Simulation summary

Calculations on the gas-phase dissociative electron attachment e⁻ + InMe2 → InMe + CH3⁻ with PBE0-D3(BJ)//ωB97X-D3(BJ) (remark: not checked against measurements) yield a thermodynamic threshold (T = 0 K) of 1.19 eV. With ωB97M-V//ωB97X-D3(BJ), we obtain for the electron-induced dipolar dissociation of gaseous SiCl3(OH) into Cl⁻ and SiCl2(OH)⁺ (remark: not checked against measurements) a thermodynamic threshold (T = 0 K) of 8.68 eV. With B2GP-PLYP-D3(BJ)//ωB97X-D3(BJ), we obtain for the gas-phase electron-impact dissociative ionization TaF3Cl + e⁻ → Cl⁺ + TaF3 + 2e⁻ (remark: not checked against measurements) a thermodynamic threshold (T = 0 K) of 17.02 eV. With PBE0-D3(BJ)//ωB97X-D3(BJ), we obtain for the gas-phase dissociative electron attachment e⁻ + AsMe2(NCO) → AsMe(NCO) + CH3⁻ (remark: not checked against measurements) a thermodynamic threshold (T = 0 K) of 2.72 eV. With ωB97M-V//ωB97X-D3(BJ), we obtain for the gas-phase dissociative electron attachment e⁻ + WCp(NO) → W(NO)⁻ + Cp (remark: not checked against measurements; a ground state's spin is unsure; spin-contaminated) a thermodynamic threshold (T = 0 K) of 2.56 eV. Calculations on the gas-phase dissociative ionization e⁻ + CH2CHO → CH2=C=O + H⁺ + 2 e⁻ (parent molecule: vinoxy radical) with r2SCAN-D4//ωB97X-D3(BJ) (remark: not checked against measurements) yield a thermodynamic threshold (T = 0 K) of 15.19 eV. With B2GP-PLYP-D3(BJ)//ωB97X-D3(BJ), we obtain for the gas-phase dissociative ionization e⁻ + GeCl2(py) → GeCl(py)⁺ + Cl + 2 e⁻ (py: pyridine) (remark: not checked against measurements) a thermodynamic threshold (T = 0 K) of 9.81 eV. Calculations on the gas-phase dissociative ionization e⁻ + Mg(OH) → Mg + OH⁺ + 2 e⁻ with CCSD(T)//ωB97X-D3(BJ) (remark: not checked against measurements) yield a thermodynamic threshold (T = 0 K) of 16.04 eV. Calculations on the electron-induced heterolysis Si(SiCl3)Cl2 → SiCl2⁺ + SiCl3⁻ in the gas phase with CCSD(T)//ωB97X-D3(BJ) (remark: not checked against measurements) yield a thermodynamic threshold (T = 0 K) of 8.24 eV. Calculations on the gas-phase dissociative electron attachment e⁻ + Hf(NH2)(NMe2)2 → Hf(NH2)(NMe2) + NMe2⁻ with PBE0-D3(BJ)//ωB97X-D3(BJ) (remark: not checked against measurements) yield a thermodynamic threshold (T = 0 K) of 3.41 eV. With CCSD(T)//ωB97X-D3(BJ), we obtain for the gas-phase dissociative ionization e⁻ + HMe-amd → Me-amd + H⁺ + 2 e⁻ (parent molecule: N,N'-dimethylacetamidine) a thermodynamic threshold (T = 0 K) of 17.64 eV. With B2GP-PLYP-D3(BJ)//ωB97X-D3(BJ), we obtain for the electron-induced dipolar dissociation of gaseous TiF(OH) into F⁻ and Ti(OH)⁺ (remark: not checked against measurements) a thermodynamic threshold (T = 0 K) of 9.73 eV. Calculations on the gas-phase ion-pair formation e⁻ + Mo(OMe) → Mo⁺ + OCH3⁻ + e⁻ with CCSD(T)//ωB97X-D3(BJ) (remark: not checked against measurements) yield a thermodynamic threshold (T = 0 K) of 8.61 eV. With CCSD(T)//ωB97X-D3(BJ), we obtain for the gas-phase dissociative ionization e⁻ + AlH3(SMe2) → AlH3⁺ + Me2S + 2 e⁻ (remark: not checked against measurements) a thermodynamic threshold (T = 0 K) of 11.34 eV. Calculations on the gas-phase dissociative electron attachment e⁻ + Si(NMe2)2(OH) → Si(NMe2)(OH) + NMe2⁻ with ωB97M-V//ωB97X-D3(BJ) (remark: not checked against measurements) yield a thermodynamic threshold (T = 0 K) of 1.24 eV. With PBE0-D3(BJ)//ωB97X-D3(BJ), we obtain for the gas-phase ion-pair formation e⁻ + Zn(OH)(acac) → Zn(acac)⁺ + OH⁻ + e⁻ (acac: acetylacetonato) (remark: not checked against measurements) a thermodynamic threshold (T = 0 K) of 9.30 eV. With ωB97M-V//ωB97X-D3(BJ), we obtain for the gas-phase dissociative ionization e⁻ + GaBr3(py) → GaBr2(py) + Br⁺ + 2 e⁻ (py: pyridine) (remark: not checked against measurements) a thermodynamic threshold (T = 0 K) of 15.48 eV. Calculations on e + MoHCl4 → H + MoCl4+ + 2e (dissociative ionization, gas phase) with PBE0-D3(BJ)//ωB97X-D3(BJ) (remark: not checked against measurements) yield a thermodynamic threshold (T = 0 K) of 10.03 eV. Calculations on the gas-phase dissociative ionization e⁻ + HfEtCl → HfEt + Cl⁺ + 2 e⁻ with CCSD(T)//ωB97X-D3(BJ) (remark: not checked against measurements; the spin-orbit correction may lower a closed shell slightly too much) yield a thermodynamic threshold (T = 0 K) of 18.20 eV. Calculations on dissociative electron attachment to gas-phase NbI yielding I⁻ and Nb with ωB97M-V//ωB97X-D3(BJ) (remark: not checked against measurements) yield a thermodynamic threshold (T = 0 K) of 0.18 eV. With PBE0-D3(BJ)//ωB97X-D3(BJ), we obtain for the gas-phase dissociative electron attachment e⁻ + IrF3Cl → IrF3 + Cl⁻ (remark: not checked against measurements) a thermodynamic threshold (T = 0 K) of -0.51 eV. Calculations on the gas-phase ion-pair formation e⁻ + ScCl2(OMe) → ScCl(OMe)⁺ + Cl⁻ + e⁻ with PBE0-D3(BJ)//ωB97X-D3(BJ) (remark: not checked against measurements) yield a thermodynamic threshold (T = 0 K) of 8.01 eV. With PBE0-D3(BJ)//ωB97X-D3(BJ), we obtain for the gas-phase ion-pair formation e⁻ + SiCl3(OPh) → SiCl2(OPh)⁺ + Cl⁻ + e⁻ (remark: not checked against measurements) a thermodynamic threshold (T = 0 K) of 8.50 eV. Calculations on the gas-phase DEA reaction InOCl + e⁻ → InCl + O⁻ with CCSD(T)//ωB97X-D3(BJ) (remark: not checked against measurements) yield a thermodynamic threshold (T = 0 K) of 0.84 eV. Calculations on the gas-phase dissociative ionization e⁻ + MoO2(OMe) → MoO2 + OCH3⁺ (rearranged) + 2 e⁻ with CCSD(T)//ωB97X-D3(BJ) (remark: not checked against measurements; some of this molecule's thresholds have a large triples correction) yield a thermodynamic threshold (T = 0 K) of 11.69 eV. Calculations on the gas-phase dissociative ionization e⁻ + C2H5Cl → CH3CHCl + H⁺ + 2 e⁻ (parent molecule: chloroethane) with B2GP-PLYP-D3(BJ)//ωB97X-D3(BJ) (remark: this method's mean absolute error is over its lab check's limit) yield a thermodynamic threshold (T = 0 K) of 17.60 eV. With PBE0-D3(BJ)//ωB97X-D3(BJ), we obtain for the IrH⁻ + CO⁺ ion-pair channel of gas-phase IrH(CO) under electron impact (remark: not checked against measurements) a thermodynamic threshold (T = 0 K) of 15.34 eV. With PBE0-D3(BJ)//ωB97X-D3(BJ), we obtain for the gas-phase electron-impact dissociative ionization CrO2F2 + e⁻ → F⁺ + CrO2F + 2e⁻ (remark: not checked against measurements; the double hybrid and the other functionals disagree) a thermodynamic threshold (T = 0 K) of 21.57 eV. Calculations on the gas-phase dissociative ionization e⁻ + MoCpBr → MoCp + Br⁺ + 2 e⁻ with PBE0-D3(BJ)//ωB97X-D3(BJ) (remark: not checked against measurements) yield a thermodynamic threshold (T = 0 K) of 16.43 eV. With ωB97M-V//ωB97X-D3(BJ), we obtain for the gas-phase ion-pair formation e⁻ + SiCl(NMe2)3 → Si(NMe2)3⁺ + Cl⁻ + e⁻ (remark: not checked against measurements) a thermodynamic threshold (T = 0 K) of 6.41 eV. With PBE0-D3(BJ)//ωB97X-D3(BJ), we obtain for the gas-phase dissociative electron attachment e⁻ + AlH(NMe2) → AlH + NMe2⁻ (remark: not checked against measurements) a thermodynamic threshold (T = 0 K) of 2.12 eV. Calculations on dissociative ionization of gaseous InCl3(AsH3) by electron impact to give InCl3 + AsH3⁺ + 2 e⁻ with CCSD(T)//ωB97X-D3(BJ) (remark: not checked against measurements) yield a thermodynamic threshold (T = 0 K) of 10.26 eV.